At the WC level, CaMoO<sub>3</sub> [Pm-3m] (external pressure of 20 GPa) shows a near-Fermi-level density of states (DOS, window half-width ≈ 0.2 eV) of 0.311 states/eV per atom. According to DFT-PBEsol, PbNb2O6 [R3] (+1% biaxial strain in the (0001) plane) has a computed band gap of 2.57 eV. At the DFT-PBE level, PdAuSn<sub>2</sub> [P-3m1] shows a near-Fermi-level density of states (DOS, window half-width ≈ 0.2 eV) of 0.362 states/eV per atom and a mean Fermi speed of 9.386 10⁵ m/s. According to DFT-PBEsol, Ge2SiC [Pmm2] has an average volume per atom of 16.7 A^3/atom. According to DFT-PBEsol, PbOSe [P2<sub>1</sub>3] (remark: doubtful) has a near-Fermi-level density of states (DOS, window half-width ≈ 0.4 eV) of 0.277 states/eV per atom. According to DFT-PBE, PbMnSe<sub>2</sub> [I4<sub>1</sub>/amd] has an average volume per atom of 24.6 A^3/atom. At the revTPSS level, Ba<sub>2</sub>FeNbO<sub>6</sub> [P4/mmm] (biaxially strained by +3% in the (001) plane, cell otherwise fixed) (remark: not the ground state) shows a near-Fermi-level density of states (DOS, window half-width ≈ 0.2 eV) of 0.204 states/eV per atom, a near-E<sub>F</sub> spin polarization of -45.82 % and a largest on-site spin moment of 3.755 Bohr magnetons. At the optB88-vdW level, 1T-TiSe<sub>2</sub> (remark: without LO-TO splitting) shows a maximum zone-center phonon frequency (no LO-TO splitting) of 282 cm⁻¹. According to HSE06+D3(BJ), Sc<sub>4</sub>YAlN<sub>6</sub> [C2/m] has a computed band gap of 1.24 eV. At the HSE06@PBE level, Ba<sub>2</sub>CaAs<sub>2</sub> [Cmc2<sub>1</sub>] (+1.2% (001) biaxial strain) shows a computed direct gap E<sub>g</sub>,dir of 1.604 eV. According to PW91, Cu<sub>2</sub>GeSe<sub>3</sub> [Cc] (remark: doubtful: it includes the strain energy of another functional's geometry) has a total-energy difference E − E(ordered Imm2) of 1.608 meV/atom. According to WC, a 2D slab of Ta<sub>2</sub>MoS<sub>5</sub>Se (remark: doubtful) has a valence band maximum below the vacuum level of 5.91 eV.